1. a-InGaZnO4 at a low density of 5.53 g/cm³, O atom (bonded to 1 Ga and 2 Zn; 3.08 Å from the defect) at an O vacancy holding two H (charge 0; as two H on metals; the missing O was bonded to 1 In, 1 Ga and 1 Zn; nearest metals Zn at 2.6 Å, In at 2.6 Å, Ga at 2.7 Å, Zn at 2.9 Å and Zn at 3.2 Å): r2SCAN (remark: not checked against measurements; a learned potential made the glass; with the core hole its sign may differ) O 1s XPS binding energy shift (initial-state approximation) referenced to the mean of all O sites in the defect-free film -0.57 eV, initial-state O 1s core-level shift (CLS) from the same atom's binding energy in the pristine structure -0.10 eV